First-principles data

Crystal & Space group & Case & Functional & Remark & Surface energy [J/m2] & experimental value \\
\hline
Y2MnFeO6 & P21/c & (11-3) surface & r2SCAN meta-GGA & - & 1.26 & - \\
tetragonal Ti₅Al₂Sn intermetallic & I4/mmm, tetragonal & (112) face & r2SCAN meta-GGA & - & 1.81 & - \\
Mg8Hg7CdZn16S32 & P-42m & (101) surface & r2SCAN meta-GGA & - & 0.49 & - \\
Th2Al3Si & Pmm2 & (111) surface & r2SCAN meta-GGA & - & 1.14 & - \\
tetragonal MnPt₄ intermetallic & I4/m, tetragonal & (101) face & r2SCAN meta-GGA & - & 1.98 & - \\
rhombohedral uranium hafnium nitride (UHf₃N₄) & R3̄m, rhombohedral & (011̄5) face & r2SCAN meta-GGA & - & 1.90 & - \\
tetragonal Cu₃Au₂ intermetallic & I4/mmm, tetragonal & (110) face & r2SCAN meta-GGA & - & 1.19 & Cu0.6Au0.4 (alloy): mean surface energy 0.93 J/m² (1123 K) \\
Cd7BeIn16Br32 & C2/m & (22-1) surface & r2SCAN meta-GGA & perhaps lowered by a distortion & 0.08 & - \\